[GGA-PBEsol] Li2GeSSe2 in Imm2 (remark: without LO-TO splitting): maximum zone-center phonon frequency (no LO-TO splitting) = 374 cm⁻¹
[BEEF-vdW] NaSbOCl4 in C2/m: lowest optical phonon frequency at Γ (imaginary shown as negative) = -50.27 cm⁻¹
[r2SCAN+D3(BJ)] CaMgSbCl in R-3m, at the lattice parameters of CaMgAsCl: lowest optical phonon frequency at Γ (imaginary shown as negative) = 74.10 cm⁻¹
[PET-OMat-S (machine-learned potential)] Mn4Co4BiSb3 in P-43m: E_form = -0.03 eV atom⁻¹